With DFT-HSE06, we obtain for Cd substituting for In in In$_2$Ru (space group P4/mmm) (1 of 16 replaced) an average DOS within approximately ±0.4 eV of the Fermi level of 0.349 states/eV per atom. Calculations on ordered In$_{0.6}$Al$_{0.4}$As (space group C2/m) with DFT-r2SCAN yield an E$_{form}$ of -0.18 eV atom⁻¹. With GAM, we obtain for Co5PtAl8 (space group P2/m) (remark: doubtful: it includes the strain energy of another functional's geometry) an E$_{form}$ of -0.27 eV atom⁻¹. With DFT-PBEsol, we obtain for Sc substituting for vanadium (site 1 of 3) in V$_5$S$_8$ (space group C2/m) (1 of 10 replaced) an average DOS within approximately ±0.4 eV of the Fermi level of 0.632 states/eV per atom, a degree of spin polarisation around E$_F$ of 10.62 %, a net spin magnetisation per cell of 1.387 μ_B and a largest local spin magnetic moment μ$_{spin}$ of 1.431 μ_B.